Within r2SCAN, interstitial P in Zr3C2N (P-3m1) is found to have a difference in total cell magnetic moment (with minus without one interstitial P atom) of 0.00 μB.